First-principles data

Al4Ni3Mn [P4/mmm, no. 123] by WC => density of states within about 0.4 eV of the Fermi energy 0.471 states/eV per atom, near-EF spin polarization -13.92 %, largest atomic spin magnetic moment 2.040 μB
Ni2Co2SiGe3 [P1, no. 1], (2,2) superlattice by vdW-DF-cx => density of states within about 0.4 eV of the Fermi energy 0.396 states/eV per atom